First-principles data

Compound; Symmetry; System; Theory; Remark; Result
alpha-quartz SiO2; P3221; Al on Si's site next to a vacancy of O, net spin 0 μB at charge +1 and 1 μB at charge 0, in a metastable form at charge 0; r2SCAN + one-dimensional multiphonon theory with HSE06 coupling; "one charge is never the lowest (negative U); one vibration describes it poorly; from an extrapolated curve; near or past the s-wave limit, so it only shows fast capture; such values missed their lab check badly, and real capture can be far faster"; electron capture cross section by direct multiphonon emission at 300 K for the defect in charge state +1 8.2e-12 cm²
monoclinic HfO2(001) hydroxylated to 7.6 bridged OH groups/nm²; -; "surface O atom (bonded to H and 2 Hf; donating an H bond to O; 0.3 Å below the adsorbate-free surface's top heavy atom) beside the adsorbed product of the step O-H* + O-HfCl3* → (O)2HfCl2* + HCl (earlier: HfCl4 binds at O-H and loses Cl as HCl), adsorbate coverage of 0.95 per nm²"; r2SCAN on r2SCAN+rVV10 geometries; the product may have lower forms; "ground-state QTAIM charge of O -1.30 e; Bader atomic charge q(O) in the core-hole final state, hole charge counted -0.80 e"